DFT results

Within PET-MAD-S 1.6 (machine-learned potential), Ti2NbC2Si (space group P-6m2, #187) is found to have a Hill shear modulus of 114.6 GPa, an isotropic Young's modulus in the Voigt–Reuss–Hill (VRH) scheme of 286.0 GPa, an elastic constant C11 of 318.8 GPa, an elastic constant C12 of 108.3 GPa, an elastic constant C13 of 143.8 GPa and an elastic constant C33 of 274.4 GPa. HfMnRu2 (space group P4/mmm, #123) was studied in MACE-MPA-0 (machine-learned potential), where its mean atomic volume equals 15.2 Å^3/atom. Within HSE03+SOC, Ag2PtCuAl2 (space group C2) (remark: doubtful: the cells may differ in a second way, such as a distortion that only some of them made, so their differences needn't come from the stated change) is found to have a mean atomic volume of 15.6 Å^3/atom. ScInW2N6 (space group Pm) (-1% biaxial strain in the (100) plane) was studied in HSEsol, where its calculated min. direct gap equals 2.541 eV, its strain energy equals 2.058 meV per atom and its average in-plane stress (tensile positive) equals -2.373 GPa. Within PET-MAD-S 1.6 (machine-learned potential), Pb2CdSn2S5 (space group R-3m, #166) (-0.75% biaxial strain parallel to (0001)) (remark: without LO-TO splitting) is found to have a maximum zone-center phonon frequency (no LO-TO splitting) of 256 1/cm. Within EAM (force field), PtAu3 (space group C2/m) (-2.4% biaxial strain in the (001) plane) is found to have a strain energy of 8.738 meV per atom and an average in-plane stress (tensile positive) of -3.662 GPa. Within r2SCAN+D3(BJ), HfZr2S2Se2Te2 (space group Cm, #8) (-1.2% biaxial strain parallel to (001)) is found to have a calculated energy band gap of 0.00 eV. In2Al5As4P3 (space group R3m, #160) (-0.5% biaxial strain parallel to (0001)) was studied in PBE0+SOC, where its calculated energy band gap equals 2.06 eV. Within PBEsol, TaCr7 (space group I4/mmm) is found to have a D(E) averaged from about 0.2 eV below to about 0.2 eV above EF of 0.630 states/eV per atom, a Hill shear modulus of 112.9 GPa, an isotropic Young's modulus in the Voigt–Reuss–Hill (VRH) scheme of 296.6 GPa, an elastic constant C11 of 402.7 GPa, an elastic constant C12 of 235.4 GPa and an elastic constant C13 of 157.4 GPa. Within r2SCAN, AgAlO2 (space group P63/mmc) (+1.5% biaxial strain in the (11-20) plane, other dimensions held) is found to have a lowest zone-centre optic mode frequency (negative when imaginary) of 55.68 1/cm, an average electronic part of the relative permittivity of 5.335 and a static refractive index n(0) averaged over directions of 2.310. Within HISS+SOC, Ca5Bi2O2 (space group P4/mmm, #123) is found to have a mean atomic volume of 24.0 Å^3/atom. Within PBEsol, AuPO4 (gold(III) phosphate) (space group I-4, #82) (remark: doubtful: two programs disagree under PBEsol) is found to have a hole effective mass (harmonic mean over directions) of 3.163 m0. SrIn2P2 (space group R-3m, #166) was studied in PBEsol, where its Hill shear modulus equals 35.31 GPa, its isotropic Young's modulus in the Voigt–Reuss–Hill (VRH) scheme equals 87.61 GPa, its elastic constant C11 equals 111.5 GPa, its elastic constant C12 equals 26.37 GPa and its elastic constant C13 equals 31.80 GPa. Within r2SCAN, YRu2GeSi (space group Fmm2) is found to have a mean atomic volume of 17.1 Å^3/atom. MgAg2SnS4 (space group I-42m) was studied in PBEsol (remark: without LO-TO splitting), where its maximum zone-center phonon frequency (no LO-TO splitting) equals 335 1/cm. ordered Cd0.375Hg0.25Zn0.375S (space group P3m1, #156) (under 4.5 GPa pressure) was studied in PBEsol+D3(BJ), where its mean atomic volume equals 20.9 Å^3/atom.